Crystal & Space group & lab value & Method & Result \\
\hline
orthorhombic GaMo4Ta & #65 & - & DFT-r2SCAN & density ρ 11.08 g/cm³; E_hull (compound itself excluded from the hull) 136 meV per atom; cohesive energy (E_coh) 5.62 eV atom⁻¹; density of states at the Fermi energy 1.01 per eV per atom \\
hexagonal IrO9P3 & #188 & - & r2SCAN+rVV10 & density ρ 4.10 g/cm³; E_hull (compound itself excluded from the hull) 32 meV per atom; cohesive energy (E_coh) 5.31 eV atom⁻¹ \\
monoclinic LiP4Si3Sn & #12 & - & r2SCAN+rVV10 & density ρ 2.98 g/cm³; E_hull (compound itself excluded from the hull) 23 meV per atom; cohesive energy (E_coh) 4.01 eV atom⁻¹ \\
triclinic Mg5O15Sb4 & #1 & - & DFT-r2SCAN & density ρ 5.40 g/cm³; E_hull (compound itself excluded from the hull) 70 meV per atom; cohesive energy (E_coh) 4.70 eV atom⁻¹ \\
RbHf3TiN5 & P21/m & - & DFT-r2SCAN & density ρ 9.54 g/cm³; E_hull (compound itself excluded from the hull) 43 meV per atom; cohesive energy (E_coh) 6.51 eV atom⁻¹ \\
zircon-type ScPO4 & I41/amd & density 3.7 g/cm³ (tetragonal) & DFT-r2SCAN & density ρ 3.69 g/cm³; E_hull (compound itself excluded from the hull) -151 meV per atom; cohesive energy (E_coh) 6.29 eV atom⁻¹ \\
hexagonal N2Sc2Sn2Ta & #187 & - & DFT-r2SCAN & density ρ 7.99 g/cm³; E_hull (compound itself excluded from the hull) 186 meV per atom; cohesive energy (E_coh) 5.68 eV atom⁻¹; density of states at the Fermi energy 0.52 per eV per atom \\
orthorhombic OV & #59 & OV (Fm-3m): density 5.758 g/cm³; OV (cubic, Fm-3m): cohesive energy 6.1555 eV per atom (0 K) & DFT-r2SCAN & density ρ 5.71 g/cm³; E_hull (compound itself excluded from the hull) 34 meV per atom; cohesive energy (E_coh) 5.97 eV atom⁻¹ \\
Sc5Pt9ZnSn4 & I-4 & - & DFT-r2SCAN & density ρ 12.25 g/cm³; E_hull (compound itself excluded from the hull) 86 meV per atom; cohesive energy (E_coh) 5.49 eV atom⁻¹; density of states at the Fermi energy 0.43 per eV per atom \\
Pd2HfSe2 & P-3m1 & - & DFT-r2SCAN & density ρ 8.83 g/cm³; cohesive energy (E_coh) 4.55 eV atom⁻¹; density of states at the Fermi energy 0.285 per eV per atom \\
MgVO3 & P-1 & - & DFT-r2SCAN & density ρ 4.10 g/cm³; E_hull (compound itself excluded from the hull) 24 meV per atom; cohesive energy (E_coh) 5.77 eV atom⁻¹ \\
cubic BiRh2 & #225 & - & DFT-r2SCAN & density ρ 11.81 g/cm³; E_hull (compound itself excluded from the hull) 215 meV per atom; cohesive energy (E_coh) 4.30 eV atom⁻¹; density of states at the Fermi energy 0.46 per eV per atom \\
rhombohedral Br3Re & #166 & Br3Re (phase not stated): density 6.1 g/cm³, cohesive energy 3.33 eV per atom (heats of formation) & r2SCAN+rVV10 & density ρ 5.93 g/cm³; E_hull (compound itself excluded from the hull) -70 meV per atom; cohesive energy (E_coh) 3.55 eV atom⁻¹ \\
VO2(M1) & P21/c & density 4.65 g/cm³ (specific gravity) & r2SCAN+U & density ρ 4.64 g/cm³; E_hull (compound itself excluded from the hull) 9 meV per atom \\
monoclinic Cu3K3Mo2S7 & #4 & - & DFT-r2SCAN & density ρ 3.11 g/cm³; E_hull (compound itself excluded from the hull) 30 meV per atom; cohesive energy (E_coh) 3.97 eV atom⁻¹ \\
rhombohedral CdI6Te & #146 & - & r2SCAN+rVV10 & density ρ 5.26 g/cm³; E_hull (compound itself excluded from the hull) 3 meV per atom; cohesive energy (E_coh) 1.91 eV atom⁻¹ \\
orthorhombic GaHg2LiSe4 & #33 & - & DFT-r2SCAN & density ρ 6.29 g/cm³; E_hull (compound itself excluded from the hull) 6 meV per atom; cohesive energy (E_coh) 2.58 eV atom⁻¹ \\
monoclinic BeCr7O48Sr16W8 & #5 & - & r2SCAN+U & density ρ 6.91 g/cm³; E_hull (compound itself excluded from the hull) 29 meV per atom \\
monoclinic C4Hf4NNb & #8 & - & DFT-PBEsol & density ρ 12.21 g/cm³; E_hull (compound itself excluded from the hull) 10 meV per atom; density of states at the Fermi energy 0.23 per eV per atom \\
hexagonal BiCsO3 & #194 & - & r2SCAN+rVV10 & density ρ 6.13 g/cm³; E_hull (compound itself excluded from the hull) 118 meV per atom; cohesive energy (E_coh) 3.53 eV atom⁻¹ \\
monoclinic Ir5Ni10OsTe32 & #12 & - & DFT-r2SCAN & density ρ 8.32 g/cm³; E_hull (compound itself excluded from the hull) 17 meV per atom; cohesive energy (E_coh) 3.64 eV atom⁻¹; density of states at the Fermi energy 0.37 per eV per atom \\
monoclinic I2NbS2 & #12 & - & r2SCAN+D4 & density ρ 4.62 g/cm³ \\
hexagonal B2C5V2W4 & #187 & - & DFT-r2SCAN & density ρ 12.29 g/cm³; E_hull (compound itself excluded from the hull) 61 meV per atom; cohesive energy (E_coh) 7.38 eV atom⁻¹; density of states at the Fermi energy 0.33 per eV per atom \\
orthorhombic MnNi23Sn8 & #38 & - & DFT-r2SCAN & density ρ 9.64 g/cm³; E_hull (compound itself excluded from the hull) 30 meV per atom; cohesive energy (E_coh) 4.39 eV atom⁻¹; density of states at the Fermi energy 0.57 per eV per atom \\